Computed values

Task: estimate the optB88-vdW//rev-vdW-DF2 result for Ti(N(CH3)2)2(NH2) adsorbed on N/Ti-terminated TiN(100) (remark: the same calculation in rev-vdW-DF2 missed its lab check).
Answer: formation energy w.r.t. Ti(s) + CH4(g) + NH3(g) + H2(g) -0.06 eV

Task: estimate the HISS result for an interstitial O2 in amorphous InGaZnO_x (In:Ga:Zn = 1:3:2) (at a site beside a void where it rests at charge 0 as a triplet O2 molecule, with O bonded to no metal, and O bonded to no metal, Fermi level at the conduction band minimum, against O2 gas) (remark: a learned potential made the glass; not checked against measurements, and a related check on crystals missed; without dispersion; one site in one model).
Answer: formation energy in charge state 0 0.81 eV, formation energy in charge state -1 -0.21 eV and formation energy in charge state -2 -1.40 eV

Task: estimate the RPBE//rev-vdW-DF2 result for Ta(CH3O)2 adsorbed on Si-terminated TaSi2(10-12) (remark: the same calculation in rev-vdW-DF2 missed its lab check).
Answer: formation energy w.r.t. Ta(s) + CH4(g) + H2O(g) + H2(g) 0.60 eV

Q: What does rev-vdW-DF2 give for AlF2* on Ru(0001) (remark: this method missed its lab check)?
A: The E_f [reference phases: Al(s), HF(g), H2(g)] is -4.00 eV.